Calculated properties

Sr4P2ClBr in P2/m; HSE06; calculated Eg: 2.31 eV
Mg5Pt6In in Immm, (001) surface, 18.8 Å film; GGA-PBEsol; calculated Eg: 0.00 eV